Cs$_{16}$Li$_{16}$Co$_7$O$_{31}$BF in P1 by r2SCAN+U (remark: the magnetic order is undecided) -> net magnetic moment μ 0.07 Bohr magnetons per atom
Hf$_{15}$LaCa$_{15}$AsO$_{48}$ in P1 by DFT-r2SCAN -> net magnetic moment μ 0.00 Bohr magnetons per atom
Ga$_2$CoFe in P4/mmm by DFT-r2SCAN -> shear modulus 47 GPa, Young's modulus E 128 GPa
MoYCa$_2$O$_5$N in Cmc2$_1$ by an optimally tuned hybrid with spin-orbit coupling -> calculated E$_{gap}$ 5.04 eV
Pr$_3$CBr$_5$ in C2/m by r2SCANh -> heat of formation -1.86 eV atom⁻¹
Cu4Mg3TeO8 in R-3m by r2SCAN+rVV10 -> heat of formation -1.61 eV atom⁻¹
BiPt$_2$Nd$_2$Pr$_3$ in I-42m by DFT-r2SCAN -> heat of formation -0.95 eV atom⁻¹
Nb$_3$Cs$_2$F$_9$ in C2/m by DFT-HSE06 -> calculated E$_{gap}$ 2.26 eV
Ba$_2$Sr$_3$O$_9$ in C2 by DFT-r2SCAN -> net magnetic moment μ 0.00 Bohr magnetons per atom
WMn3B4 in Pm by DFT-r2SCAN -> Wulff-shape surface energy Σγ_hkl A$_{hkl}$/ΣA_hkl 2.82 J m-2, area fraction of the dominant facet family in the Wulff shape 21 %, Wulff shape flatness 1.08, elongation of the equilibrium morphology 1.03, equilibrium crystal shape (ECS) sphericity Ψ 0.95, energy of formation of a 5 nm nanocrystal -0.236 eV atom⁻¹
BaYCuTe3 in Cmcm, neutral Te vacancy, Te-rich by DFT-r2SCAN -> defect formation energy 3.32 eV
Mo$_{12}$In$_3$RbTe$_5$S$_7$ in Pm by r2SCAN+rVV10 -> atomic volume 23.1 Å³ per atom